Computed values

compound  symmetry  case  method  result  measured
BaSrZrNbO6  R-3, #148  -  r²SCAN  density 5.73 g/cm³; cohesive energy 6.55 eV/atom  -
Ta2Fe2Ru3  I4/mmm, #139  -  r²SCAN  density 12.56 g/cm³; energy above competing phases 58 meV/atom; cohesive energy 6.55 eV/atom; states at Fermi level 0.71 per eV per atom  -
Y3MoO7  C2221, #20  -  r²SCAN+U  density 5.48 g/cm³; energy above competing phases 4 meV/atom  -
Bi4Te5  C2/m, #12  -  r²SCAN+rVV10  density 6.78 g/cm³; energy above competing phases 75 meV/atom; cohesive energy 2.70 eV/atom  -
V3O7  C2/m, #12  -  r²SCAN  density 3.78 g/cm³; energy above competing phases 19 meV/atom; cohesive energy 5.90 eV/atom; states at Fermi level 0.11 per eV per atom  V3O7 (C2/c): density = 3.58 g/cm³
TlIO3  R3m, #160  -  r²SCAN  density 6.79 g/cm³; energy above competing phases -8 meV/atom; cohesive energy 2.93 eV/atom  density = 6.8 g/cm³ (trigonal)
schafarzikite-type NiSb2O4  -  -  r²SCAN+U  density 5.75 g/cm³; energy above competing phases -28 meV/atom  -
Ca5Al2As6  Pbam, #55  -  r²SCAN+rVV10  density 3.80 g/cm³; energy above competing phases -3 meV/atom; cohesive energy 4.04 eV/atom  -
CsCdAs  P63/mmc, #194  -  r²SCAN  density 5.03 g/cm³; energy above competing phases 22 meV/atom; cohesive energy 2.07 eV/atom  -
CsCuMgTe2  I-4m2, #119  -  r²SCAN+rVV10  density 5.12 g/cm³; energy above competing phases 13 meV/atom; cohesive energy 3.25 eV/atom  -
Sc2In2N  R-3m, #166  -  r²SCAN  density 5.83 g/cm³; energy above competing phases 105 meV/atom; cohesive energy 4.58 eV/atom; states at Fermi level 0.57 per eV per atom  -
NiCu12Ga3  P4/mmm, #123  -  r²SCAN  density 9.02 g/cm³; energy above competing phases 20 meV/atom; cohesive energy 3.83 eV/atom; states at Fermi level 0.29 per eV per atom  -
Li2Mg3Ge2Se8  P-4, #81  -  r²SCAN  density 3.81 g/cm³; energy above competing phases 31 meV/atom; cohesive energy 3.41 eV/atom  -
ErBO3  R-3c, #167  -  r²SCAN  density 6.54 g/cm³; energy above competing phases 23 meV/atom  -
ordered AcTe0.5Se0.5  P4/mmm, #123  -  r²SCAN+rVV10  density 8.87 g/cm³; energy above competing phases 186 meV/atom; cohesive energy 5.00 eV/atom; states at Fermi level 0.39 per eV per atom  -
NbW2B3  Cmcm, #63  -  r²SCAN  density 12.81 g/cm³; energy above competing phases 2 meV/atom; cohesive energy 7.37 eV/atom; states at Fermi level 0.31 per eV per atom  -
AlVO3  R-3  -  r²SCAN+U+rVV10  density 4.51 g/cm³; energy above competing phases 24 meV/atom  -
ordered Hf0.5Zr0.5O2  P2/c, #13  -  r²SCAN  density 6.51 g/cm³; energy above competing phases 42 meV/atom; cohesive energy 7.63 eV/atom  -
SrCa2SnTe4  Fmm2, #42  -  r²SCAN  density 4.84 g/cm³; cohesive energy 3.80 eV/atom  -
Pd2Mo5N3  P3m1, #156  ISPIN = 1  r²SCAN  density 10.00 g/cm³; cohesive energy 5.39 eV/atom; states at Fermi level 0.605 per eV per atom  -
Cs4Nb20S41  R3m, #160  -  r²SCAN+rVV10  density 3.80 g/cm³; energy above competing phases 9 meV/atom; cohesive energy 5.39 eV/atom; states at Fermi level 0.27 per eV per atom  -
Zr(TeO3)2  P21/c, #14  -  r²SCAN  density 4.73 g/cm³; energy above competing phases 23 meV/atom; cohesive energy 4.98 eV/atom  -
Na2Pd2In  P21/m, #11  ISPIN = 1  r²SCAN+rVV10  density 6.05 g/cm³; cohesive energy 3.06 eV/atom; states at Fermi level 0.357 per eV per atom  -
Rh3Ir  P63/mmc, #194  -  r²SCAN  density 14.99 g/cm³; energy above competing phases 64 meV/atom; cohesive energy 5.82 eV/atom; states at Fermi level 1.48 per eV per atom  -
TiNb12Se25  Pm, #6  -  r²SCAN+rVV10  density 5.84 g/cm³; energy above competing phases 40 meV/atom; cohesive energy 5.05 eV/atom; states at Fermi level 0.27 per eV per atom  -
Sc2PdSn  Fm-3m  -  PBEsol  density 6.66 g/cm³; energy above competing phases 77 meV/atom; states at Fermi level 0.78 per eV per atom  -
HgBeF4  Pmn21  -  r²SCAN  density 6.42 g/cm³; energy above competing phases 26 meV/atom; cohesive energy 3.83 eV/atom  -
Rb8AuMo8Sb7O48  C2, #5  -  r²SCAN  density 4.94 g/cm³; energy above competing phases 24 meV/atom; cohesive energy 4.75 eV/atom  -
GeTa2O6  Cc, #9  -  r²SCAN  density 7.64 g/cm³; energy above competing phases 31 meV/atom; cohesive energy 6.77 eV/atom  -
MgAl4As4Te  Cmc21, #36  -  r²SCAN+rVV10  density 3.80 g/cm³; energy above competing phases 50 meV/atom; cohesive energy 3.80 eV/atom  -
IrCu3  P2/c, #13  -  r²SCAN  density 12.89 g/cm³; cohesive energy 4.67 eV/atom; states at Fermi level 0.413 per eV per atom  -
Mo2OS3  Cm  -  r²SCAN  density 4.71 g/cm³; cohesive energy 5.02 eV/atom  -